Simulation summary

With HSE06 ΔSCF, we obtain for a Si atom (bonded to 2 O at 1.65 to 1.69 Å, 1 N at 1.76 Å and 1 C at 1.90 Å; 1.9 Å from the defect's centre; 2.1 Å into the amorphous SiO2 from the interface at the Si face (0001) of 4H-SiC) at an O vacancy (charge +1; spin moment 1 μB; 2.0 Å into the amorphous SiO2 from the interface at the Si face (0001) of 4H-SiC) in a stack of nitrided SiO2 on the 4H-SiC{0001} faces (remark: atoms' shifts narrowly missed their lab check; one small model of the interface; the mean of any spin-split line; atoms move off their sites; the carrier is trapped on other atoms nearby; the frozen core made Si's shifts 12% too large in test molecules) a Si 2p CLS vs. the same atom with the defect absent of -0.43 eV.

With HSE06 ΔSCF, we obtain for a Si atom (bonded to 1 H at 1.70 Å and 4 Si at 2.33 to 2.53 Å; bonded to the added H; 7.9 Å into the Si from the interface) at interstitial H (charge -1; 8.5 Å into the Si from the interface) in a stack of SiO2/Si(111) (remark: atoms' shifts narrowly missed their lab check; one small model of the interface; the frozen core made Si's shifts 12% too large in test molecules) a Si 2p core-level shift relative to the mean binding energy inside defect-free Si of -0.52 eV.

Calculations on a Si atom (bonded to 3 O at 1.65 to 1.66 Å and 1 Si at 2.49 Å; 1.4 Å from the defect's centre; 2.8 Å into the amorphous SiO2 from the Si/SiO2 interface at the channel's lower face) at an O vacancy (charge 0; 1.7 Å into the amorphous SiO2 from the SiO2/Hf0.5Zr0.5O2 interface nearest the channel's lower face) in a stack of Hf0.5Zr0.5O2/SiO2/Si(001) with HSE06 ΔSCF (remark: atoms' shifts narrowly missed their lab check; one small model of the interface; the frozen core made Si's shifts 12% too large in test molecules) yield a Si 2p CLS vs. the same atom with the defect absent of -0.67 eV.